Simulation summary

crystal & space group & functional & result & observed \\
\hline
CaZrTa2O2N4 & P1 & r2SCAN meta-GGA & formation energy from the elements -2.1 eV/atom & - \\
hafnium monoboride & R-3m, no. 166 & r2SCAN meta-GGA & magnetization M 0.0 μ_B/atom & - \\
ferric oxide & C2/m, no. 12 & HSE06 hybrid DFT & theoretical smallest direct band-gap energy E_g,dir 3.57 eV; mass per unit volume 4.49 g/cm³; energy above the convex hull of competing phases 25 meV/atom & Fe2O3 (corundum, R-3c): smallest direct gap 2.58 eV (photoelectrochemical spectral response); Fe2O3 (hematite, R-3c): density 5.26 g/cm³ (specific gravity) \\
TiAlScO₅ & Pnma, no. 62 & r2SCAN meta-GGA & mass per unit volume 3.67 g/cm³; energy above the convex hull of competing phases 41 meV/atom; E_coh 6.76 eV/atom & - \\